Crystal & Space group & System & Method & Result & observed \\
\hline
Pb₂HfTiO₆ & Pmm2 & (001) in-plane biaxial strain of -0.5% & DFT (PBE) & energy difference ΔE with respect to the unstrained lattice 0.390 meV/atom; avg. in-plane stress (+ = tension) -0.767 GPa & - \\
calcium lanthanum sulphide & I4̄2d & - & DFT (PBEsol) & a-axis lattice constant 8.547 Å; cell parameter along the c axis 8.593 Å; mass density 4.720 g/cm³; mean nearest-neighbour distance 2.867 Å; shortest center-to-vertex distance in the La coordination polyhedron 2.877 Å; first-shell La bond distance (max.) 3.088 Å & CaLa2S4 (I-43d): density 4.524 g/cm³ \\
BaSrOS & R3m & - & DFT (PBE) & directionally averaged hole effective mass (harmonic mean) 0.664 mₑ; VRH shear modulus G 21.98 GPa; VRH-averaged elastic modulus E 58.09 GPa; elastic stiffness coefficient c11 76.75 GPa; elastic stiffness coefficient c12 48.95 GPa & - \\
SiGe & P3m1 & (101̄0) in-plane biaxial strain of +1% & Tersoff (force field) & lowest Γ-point phonon frequency excluding acoustic modes (imaginary reported as negative) 103.8 1/cm & - \\